DFT results

At the r2SCAN-D4/SMD//B3LYP-D4 level, the breaking of the Ga-As bond in a cluster model of GaAs, Ga(OH)2(H2O)-AsH2, on reaction with H3PO4 in the aqueous phase (1 further explicit water, etchant at 1 mol/L, a path on which the metal first binds the new group) (remark: this method missed its lab check; the change with temperature is unreliable; the metal has fewer neighbors than in many solids, so may react far more easily than its film; the metal may hold too few waters; ωB97M-V's barriers on metals are below measured ones) shows a log10 of the Eyring rate per bond in s⁻¹ (80 °C, 1 mol/L of etchant) of 5.1 and a log10 of the Eyring rate per bond in s⁻¹ (160 °C, 1 mol/L of etchant) of 6.7.
According to PBEsol ΔSCF on r2SCAN+rVV10 geometries, a surface Hf atom (bonded to 7 O, and to O of the adsorbate; 1.8 Å below the adsorbate-free surface's top heavy atom) beside adsorbed atomic O on surface-hydroxylated m-HfO2(-111) (2.3 OH_t and 2.3 OH_br per nm²) (coverage 0.76 per nm²) (remark: its lab check passed, but had no case like this; its calibration, in a metal, may not carry over; less sure for a transition metal in a compound) has a core-level Hf 4f7/2 binding energy (from the vacuum level of the adsorbate-free surface, calibrated to one measured line) of 21.09 eV.
At the BEEF-vdW on rescaled rev-vdW-DF2 geometries level, outward diffusion of H at the Al-terminated γ-TiAl(110) surface (indices of the four-atom cell, 1.5 H atoms/nm², from its most stable site 2.15 to 4.3 Å deep to that up to 2.15 Å deep) (remark: not checked against measurements) shows an overall barrier (without zero-point energy) of 0.17 eV.
At the r2SCAN+rVV10 level, the etch step (*NH)2(*O)Si(OH) + HF(g) → (*NH)(*O)SiF(OH) + *NH2 (HF breaking the Si-N back bond, with a neighbouring group of the surface as the proton's relay) on amorphous Si2N2O surface bearing 1.7 NH2 groups, 3.4 OH groups and 3.4 NH groups per square nanometer (at the Si that starts bonded to O at 1.62, O at 1.66, N at 1.70 and N at 1.73 Å, whose 1.70 Å bond breaks, 1.18 nm² cell) (remark: one patch of a glass that a learned potential made; one site of one small amorphous model; the surface is metastable, as it has a lower form) shows a zero-point correction to the activation barrier (from the adsorbed state) of -0.03 eV, a zero-point correction to the transition-state energy (relative to the separated reactants) of 0.04 eV and a zero-point correction to the adsorption energy before reaction of 0.07 eV.
According to DFT (r2SCAN), an O atom (bonded to 3 Ga; 2.32 Å from the defect) at an O vacancy holding one H (charge +1; as H on metal; the missing O was bonded to 3 Ga; nearest metals Ga at 1.7 Å, Ga at 1.8 Å, Ga at 2.4 Å, Ga at 3.0 Å and Ga at 3.1 Å) in am-Ga2O3 (remark: not checked against measurements; a learned potential made the glass; includes a lasting rearrangement of the glass; without the cell's charged background, about 0.2 eV higher per unit of positive charge; with the core hole its sign may differ) has an initial-state O 1s binding-energy shift (relative to its element's mean in the defect-free film) of -0.08 eV and an initial-state O 1s binding-energy shift (relative to the same atom without the defect) of 0.55 eV.
At the r2SCAN+rVV10 level, Sc in place of Hf at the 180° domain wall on (010) in polar orthorhombic (Pca21) Hf0.5Zr0.5O2 (with the tetragonal pattern reversed and the polar layers in register, which is locally Pbca, cations ordered in planes that alternate along c, charge -1, defect at (0, 0, 0) of the non-polar parent's cell, one defect per 53 Å² of wall) shows a shortest bond of Sc (at its best place at the wall) of 2.07 Å, a Bader charge of Sc (at its best place at the wall) of 2.13 e, a shortest bond of Sc (in its preferred domain) of 2.06 Å and a Bader charge of Sc (in its preferred domain) of 2.13 e.
According to rev-vdW-DF2, Cl(ads) on Si-precovered, Si-terminated C54-TiSi2(111) (17.6 Si adatoms per nm²) (1.36 nm² cell) (remark: the surface itself rearranges; the layer rearranges into a lower form than its reference; the layer has a lower arrangement that the search missed; the search may have missed a lower arrangement of the layer) has a shortest bond from adsorbate Cl to surface Si of 2.10 Å.
At the harmonic transition-state theory on r2SCAN+rVV10//rev-vdW-DF2 level, CH2CO* + O* -> CHCO* + OH* on W (110) (remark: the same calculation in rev-vdW-DF2 missed its lab check on barriers) shows a log10 of the forward rate constant in s⁻¹ (200 °C, per site at unit coverages) of -1.9, a log10 of the forward rate constant in s⁻¹ (300 °C, per site at unit coverages) of 0.8, a log10 of the forward rate constant in s⁻¹ (400 °C, per site at unit coverages) of 2.7 and a log10 of the backward rate constant in s⁻¹ (300 °C, per site at unit coverages) of 5.0.
At the rev-vdW-DF2 level, CH3C(CH)OH adsorbed on Si-terminated CoSi2(111) shows a net Bader charge on the adsorbate of -0.56 e, a work function change on adsorption (one adsorbate per 1.12 nm²) of -0.69 eV and a highest harmonic wavenumber of the adsorbate of 3180 cm-1.
At the PBEsol on HSE06 geometries level, the complex formed by Si-site Zr and an O vacancy defect in alpha-quartz silica (charge +1, spin 1/2, about C1 symmetry, nucleus: Zr with 3 O at 1.89 Å, part of the defect, 3.03 Å from the atom with the most spin) (remark: this charge is never the stable one; the isotropic part is numerically unsure by about 3 MHz; the isotropic part lacks core polarization) shows an isotropic ⁹¹Zr hyperfine coupling a of -263 MHz.
According to r2SCAN+rVV10//rev-vdW-DF2, the reaction Mo(CH2CHCH2)Cp(CO)2(g) + 3 H2(g) → Mo(s) + 4 C2H4(g) + 2 CO(g) (remark: this method missed its lab check, putting depositions too far uphill) has an electronic reaction energy of 2.50 eV, a reaction free energy with each gas at 1 bar (200 °C) of 0.75 eV, a reaction free energy with each gas at 1 bar (300 °C) of 0.34 eV and a reaction free energy with each gas at 1 bar (400 °C) of -0.06 eV.
At the rev-vdW-DF2 level, the CoAl(110) slab with one Si atom substituted at the Al site 4.1 Å below its Al/Co-terminated surface shows a height of Si above the clean surface's top atoms of -4.13 Å, a displacement of Si from the lattice site of 0.01 Å, a distance from Si to the nearest Co of 2.36 Å, a distance from Si to the nearest Al of 2.86 Å, a Bader charge of Si of 0.26 e and a largest displacement of a host atom of 0.08 Å.
At the harmonic transition-state theory on rev-vdW-DF2 level, the reaction RhF6* + Si* → RhF5* + SiF* on Si-terminated MnP-type RhSi(011) (axes b < a < c) (remark: this method missed its lab check on barriers; the path may rise further; only an estimate, as no saddle converged) shows a log10 of the backward rate constant in s⁻¹ (300 °C, per site at unit coverages) of -8.4.
According to rev-vdW-DF2, solid Os(tfac)2(CO)2 (molecular crystal, space group P-1, 2 formula units per primitive cell, hypothetical packing copied from the Ru analogue, an ordered model of a disordered crystal) (remark: this method missed its lab check on differences between like compounds; this functional's sublimation energies depend on the pseudopotentials) has a static sublimation energy (no vibrations) of 106.2 kJ/mol, a sublimation enthalpy at 298 K (estimated as the static energy minus 2RT) of 101.3 kJ/mol, an energy to separate the crystal into unrelaxed molecules of 110.5 kJ/mol and an energy change of a free molecule on relaxing from its shape in the crystal of -4.3 kJ/mol.
At the r2SCAN-D4//ωB97X-D3(BJ) level, gaseous SiMe3(NC4H8) (name: trimethyl(pyrrolidino)silane) (remark: not checked against measurements) shows a vertical ionization energy of 7.64 eV and an adiabatic ionization energy of 6.97 eV.
At the DFT (r2SCAN) level, an O atom (bonded to 2 In, 1 Ga and 1 Zn; 3.81 Å from the defect) at an O vacancy (charge +2; the missing O was bonded to 2 In and 2 Zn; nearest metals In at 2.4 Å, Zn at 2.4 Å, Zn at 2.5 Å, In at 2.7 Å and Ga at 3.4 Å) in amorphous InGaZnO4 of low density (5.24 g/cm³) (remark: not checked against measurements; a learned potential made the glass; without the cell's charged background, about 0.2 eV higher per unit of positive charge; with the core hole its sign may differ) shows an initial-state O 1s binding-energy shift (relative to its element's mean in the defect-free film) of -0.05 eV and an initial-state O 1s binding-energy shift (relative to the same atom without the defect) of 0.20 eV.